Calculated properties

According to DFT-PBEsol, substitutional Si on the Al site in TiRuRhAl (space group F-43m, #216) (1 in 8) has a ΔE_sub of 0.17 eV.
According to rVV10, substitutional Zr on the Ta site in Ta2CSb2 (space group R-3m, #166) (1 in 14) has a ΔE_sub of -0.90 eV.
At the DFT-r2SCAN level, substitutional Ge on the As site (site 4 of 4) in InGa6As7 (space group I-4m2, #119) (1 in 35) shows a ΔE_sub of 1.40 eV.
At the DFT-r2SCAN level, substitutional Ti on the Cr site in Rb2NaCrCl6 (space group Fm-3m, #225) (1 in 4) (remark: doubtful: it includes the strain energy of another functional's geometry) shows a ΔE_sub of -1.47 eV.
According to DFT-r2SCAN, substitutional Zn on the B site (next to 1 F and 3 O) in BiB2O4F (space group P32, #145) (1 in 6) has a ΔE_sub of 5.08 eV.
At the r2SCAN+rVV10 level, substitutional F on the O site in LiLa2FeO6 (space group R-3, #148) (1 in 24) (remark: not the ground state; doubtful: it includes the strain energy of another functional's geometry) shows a ΔE_sub of -1.67 eV.
According to DFT-HSE06, substitutional Ga on the Pb site in TiPdPb (space group F-43m, #216) (1 in 8) (remark: doubtful: it includes the strain energy of another functional's geometry) has a ΔE_sub of -0.18 eV.
According to DFT-PBEsol, substitutional Al on the Zn site (4-fold site) in ThZn4 (space group I4/mmm, #139) (1 in 20) has a ΔE_sub of -0.39 eV.
According to optB88-vdW, substitutional Sn on the Y site in YAP (YAlO3) (1 in 8) (remark: doubtful: it includes the strain energy of another functional's geometry) has a ΔE_sub of 7.39 eV.
According to DFT (LDA), substitutional Br on the Se site (next to 3 Mo) in TiMo3Se6Te2 (space group Imm2, #44) (1 in 12) (remark: doubtful: it includes the strain energy of another functional's geometry) has a ΔE_sub of 0.06 eV.
At the SCAN+rVV10 level, Bi substituting for Al in β1-Cu3Al (space group Fm-3m) (1 in 8) (remark: doubtful: it includes the strain energy of another functional's geometry) shows a ΔE_sub of 2.83 eV.
At the r2SCAN+SOC level, substitutional Ge on the C site (next to 4 Ta and 2 W) in Ta2W3TiC6 (space group P4mm, #99) (1 in 24) shows a ΔE_sub of 4.43 eV.
At the PET-OMat-S (machine-learned potential) level, substitutional Ge on the In site in a sheet of InSiTe3 (1 in 6) shows a ΔE_sub of 0.82 eV.
According to DFT-r2SCAN, substitutional Ag on the Ir site in TiIrAl5 (space group P4/mmm, #123) (1 in 4) (remark: doubtful) has a ΔE_sub of 3.34 eV.
According to mBEEF, substitutional Sn on the In site in InGaBAs3 (space group Imm2, #44) (1 in 5) (remark: doubtful: it includes the strain energy of another functional's geometry) has a ΔE_sub of 1.11 eV.
At the r2SCAN+SOC level, substitutional Ag on the Bi site in tetragonal zircon BiVO4 (space group I41/amd, #141) (1 in 8) shows a ΔE_sub of 5.01 eV.